Simulation summary

Crystal & Symmetry & System & Method & ⟨d(Si–N)⟩ over 3 N neighbors of the defect Si [Å] \\
\hline
wurtzite AlN & P63mc & S on N's site next to Si on Al's site, charge 0, C1 but nearly Cs symmetry & RPBE at r2SCAN's lattice & 1.820 \\